DFT results

We ran PET-OMat-S (machine-learned potential) on TaSiCSn (Pmm2) (at 5 GPa) and found that its V/N is 16.4 Å^3/atom.